crystal  space group  functional  result
Ca2Ga3Ge  Pmm2  r²SCAN  volume 22.6 Å³ per atom
Ir3Te4Se2  C2/m  r²SCAN  electrons per atom (filled shells, Ir 5d) 7.9; band centre from the Fermi level (filled shells, Ir 5d) -3.30 eV; electrons per atom (filled shells, Te 5s) 1.8; band centre from the Fermi level (filled shells, Te 5s) -12.33 eV; electrons per atom (filled shells, Te 5p) 4.0; band centre from the Fermi level (filled shells, Te 5p) -4.26 eV